We ran r2SCAN+rVV10 on the etch step Cl2(g) → Cl (on 1 La) + Cl (on 2 La and 1 O) (Cl2 breaking its Cl-Cl bond) on bare (0001) face of hexagonal-phase La<sub>2</sub>O<sub>3</sub> (cell area 1.20 nm²) (remark: not checked against measurements; no saddle was found; the molecule's bond ends only stretched, and its full parting wasn't followed) and found that its activation energy barrier with the start of the path taken as zero is 0.00 eV.

We ran r2SCAN on r2SCAN+rVV10 geometries on a Fe atom (in FeHO; bonded to O, and to 2 O of the surface) of the adsorbed product of the step O-Fe(C5H5)* + H2O → O-Fe(OH)* + CpH (earlier: FeCp2 binds at O-H and loses Cp as CpH) on α-cristobalite SiO2(101) with 4.9 single silanols per nm² (coverage 0.61 per nm²) (remark: the product may have lower forms; less sure, as electrons probably drifted into a level that the hole pulls down) and found that its final-state partial charge on Fe from Bader analysis, including the charge of the core hole is 1.56 e, its local spin moment of Fe in the presence of the core hole is 2.87 Bohr magnetons and its Bader electrons gained by the adsorbate upon core-hole creation (overestimates the charge transfer) is 0.55.

When a vacancy–N defect pair (V<sub>Ga</sub>–N<sub>O</sub>) in beta-Ga<sub>2</sub>O<sub>3</sub> [C2/m] (with the Ga site 4-coordinated by O (⟨d⟩ = 1.84 Å) and the O site 3-coordinated by Ga (⟨d⟩ = 1.87 Å), net spin moment 0 μ_B at q = -2, 1 μ_B at q = -3) is calculated with r2SCAN (remark: one charge is never the lowest (negative U); a lower electronic state was found; the pair isn't bound at some charges; from an extrapolated curve; such values missed their lab check), the reorganisation energy λ for q = -3, starting at the q = -2 equilibrium geometry is 3.55 eV.

We ran RPBE on rescaled r2SCAN geometries on a freestanding 1.1 nm (100) film of cubic CoSi [P2<sub>1</sub>3] (thickness 20 atomic layers, each face terminated by Co and Si and cut 0.87 Å above the subsurface Co/Si layer, ordered N adatoms on the top face only, areal density 5.2 nm⁻²) (remark: functionals differ widely on its moments) and found that its highest atom-resolved magnetic moment is 0.49 Bohr magnetons, its lowest site magnetic moment (largest moment taken as positive) is -0.01 Bohr magnetons and its sum of local magnetic moments per 21-atom cell is 1.53 Bohr magnetons.

When Y on In's site in zinc-blende InP [F-43m] (charge 0, atom: P with 3 In at 2.55 Å and 1 Y at 2.68 Å, 2.7 Å from the defect) is calculated with HSE06 ΔSCF on r2SCAN geometries (remark: such values missed their lab check, which had only other elements; one k-point can split like atoms by about 0.3 eV), the binding-energy shift of the P 2p photoemission peak from its position in the defect-free material is -0.34 eV.

We ran DD-r2SCAN on a Sr–Si defect pair (Sr<sub>Hf</sub>–Si<sub>Hf</sub>) in orthorhombic HfO<sub>2</sub> [Pca2<sub>1</sub>] (lowest formation energy configuration for each q) (remark: not checked against measurements) and found that its relaxation volume in charge state -2 with the Fermi level at the valence band maximum is 10.5 Å^3, its relaxation volume of the defect with charge -2, electron chemical potential at the CBM is 6.9 Å^3, its change in formation energy per unit tensile biaxial strain in the (001) plane for charge state -2 with the Fermi level at the valence band maximum is -202 meV/% and its rate of change of formation energy with axial tensile strain, stress applied along [100] only, charge -2, electron chemical potential at the valence band maximum is -26 meV/%.

When Ru replacing Si at the Σ = 5 (310)[001] symmetrical tilt grain boundary in C1 (fluorite) CoSi<sub>2</sub> (1.12 solute atoms/nm²) is calculated with r2SCAN + Landauer transport (remark: this method missed its lab check on pure metals' clean boundaries; a lower structure may exist; may not be converged), the solute contribution to the specific grain boundary resistance is 0.39 fΩ m², the RA product is 2.75 fΩ m², the average reflection probability R is 68.6 % and the area-normalised Landauer conductance, G/A is 0.2498 ×10¹⁵ S/m².

When a Si atom (bonded to 3 O at 1.62 to 1.65 Å and 1 C at 1.83 Å; bonded to the added C; 3.2 Å into the amorphous SiO2 from the interface) at a Si dangling bond (backed by three O) with added CH3 (charge 0; 2.8 Å into the amorphous SiO2 from the interface) in a stack of SiO<sub>2</sub>-on-silicon system with (001) substrate orientation is calculated with r2SCAN ΔSCF on HSE06 geometries (remark: atoms' shifts narrowly missed their lab check; one small model of the interface; the frozen core made Si's shifts 12% too large in test molecules; includes this model's interface dipole), the Si 2p CLS vs. the average BE inside defect-free Si is 3.14 eV.

When Pd incorporated on the Sb sublattice (Pd<sub>Sb</sub>) in rhombohedral Sb<sub>2</sub>Te<sub>3</sub> [R-3m] is calculated with HSE06 (remark: an unsure finite-size correction; spin-orbit coupling matters here, and is left out; less sure for a partly filled d or f shell; a charge may not be stable; a lower state may be missing; this method missed its lab check), the (−/3−) level relative to the valence band maximum is 0.25 eV and the (−/3−) level's depth below the conduction band minimum is 0.22 eV.

When Fe incorporated on the W sublattice (Fe<sub>W</sub>) in trigonal W<sub>2</sub>C [P-31m] (chemical potentials bounded by the elemental phases or spontaneous vacancy formation, competing compounds not considered) is calculated with r2SCAN (remark: not checked against measurements), the solution energy of Fe under W-rich conditions, relative to bulk Fe is 0.48 eV and the solution energy of Fe under C-rich conditions, relative to bulk Fe is 0.44 eV.

We ran PBEsol on r2SCAN geometries on Cd migration by the vacancy mechanism in MoN [Pnma] (on Mo's site, paired with a vacancy of Mo, axes b < c < a, rich limits set by the pure elements or spontaneous vacancies, ignoring other compounds) (remark: the same calculation in r2SCAN missed its lab check; the perfect host can distort, which makes this less sure; a structure wasn't relaxed in its final electronic state; diffusion in real samples may be far faster) and found that its E<sub>a</sub> for diffusion, equilibrium c<sub>v</sub>, Mo-rich is 3.85 eV and its E<sub>a</sub> for diffusion, equilibrium c<sub>v</sub>, N-rich is 2.78 eV.

When the reaction CH3OH* → CH2OH* + H* on Rh(111) precovered with 1.3 hfac per nm² (1.57 nm² cell, hfac: hexafluoroacetylacetonate) is calculated with optB88-vdW//rev-vdW-DF2 (remark: the same calculation in rev-vdW-DF2 missed its lab check on clean surfaces' barriers), the activation energy (E<sub>a</sub>) relative to the adsorbed reactant state is 0.89 eV and the E<sub>TS</sub> − E(separately adsorbed products) is 0.75 eV.

We ran r2SCAN on Mg on Ga's site next to a vacancy of P in zinc-blende GaP [F-43m] (charge 0) (remark: the vacancy's electrons may be shared out unevenly) and found that its average partial charge from Bader analysis of 2 phosphorus atoms 4.6 Å away from the defect center is -0.79 e and its q<sub>Bader</sub>(P) for one atom 4.7 Å from the defect center is -0.79 e.

We ran B3LYP-D4/C-PCM with no outer waters on the aqueous [Ga(C<sub>6</sub>H<sub>4</sub>O<sub>2</sub>)<sub>3</sub>]³⁻ ion (octahedral, singlet, ligand bound by 6 phenolic O; ligand, in any protonation state: catecholate) and found that its highest ν<sub>harm</sub> is 3181 1/cm.

We ran ωB97X-D3(BJ) on gaseous NbCl5(NCMe)⁺ (doublet, cation of: (acetonitrile)pentachloroniobium) and found that its E<sub>ZPE</sub> is 1.486 eV.

We ran HISS on a P–Mg defect pair (P<sub>C</sub>–Mg<sub>Si</sub>) in 4H-SiC (on the quasi-cubic site of C and the quasi-cubic site of Si, net spin 3 μB at charge +2 and 2 μB at charge +1) (remark: the spin is unsure; such values missed their lab check) and found that its photon energy of vertical emission on electron capture at charge +2, if radiative is 2.89 eV and its vertical valence-band-to-defect transition energy, initial charge +2 is 0.79 eV.